Computed values

crystal  space group  case  functional  remark  magnetic moment [μB per atom]
ScNiBi  F-43m  on the lattice of YNiBi  HSE06  -  0.00
SrCrNiO₄  Pmmn  -  r2SCAN  -  0.41
MnFe₂Co₄Ni₅  Pmmm  at a pressure of 12 GPa  r2SCAN+rVV10  -  1.56
MoFe2B4  Immm  +2.25% biaxial strain in the (100) plane  WC  -  0.21
Ag6MnNi2O6  C2/c  -  r2SCAN  -  0.00
MnFeCo₃Pd₃  P4mm  -  PBEsol  -  1.50
SmMn₂Si₂  I4/mmm  -3% (001) biaxial strain  PBEsol  -  1.75
CaFeH₃  Pm3̄m  -  LDA  -  0.18
LiCoF₄  P2₁/c  -  PBE  not the ground state  0.67
MgMn₃S₄  P4̄m2  -  HSE06  -  0.00
MnSeO₄F  Pnma  -  PBE+U  -  0.00
nickel(II) telluride  P6₃/mmc  at the lattice parameters of PdTe  PBEsol  -  0.00
MnAuAl₄  I422  -  PBE  -  0.38
CsTiBr₃  P6₃/mmc  +3% (0001) biaxial strain  PW91  doubtful: the k-mesh, or the interpolation on it, may be too coarse  0.28
double perovskite Ba₂LuRuO₆  -  -  revPBE  not the ground state  0.30
V₇FeO₁₂F₄  Amm2  -  r2SCAN  -  0.62
Cr₇Cd₂Sn₆  P2/m  -  PBE  -  0.18
CoNiGe₂  Pmm2  at the lattice parameters of CoNiSn₂  r2SCAN  -  0.28
B2 MnPd  -  uniaxial strain ∥ [001]: -1%  PBEsol  -  0.00
Sr2Cu3O4Br2  I4/mmm  -  r2SCAN  -  0.10
spinel V₃O₄  -  -  PBE  not the ground state  0.30
VTiO4  Cmmm  on the lattice of GeTiO4  HSE06  -  0.17
NbV₃O₈  Cmmm  -  PBE  -  0.33
BaSrRu₂O₆  Fm3̄m  -  PBEsol  -  0.30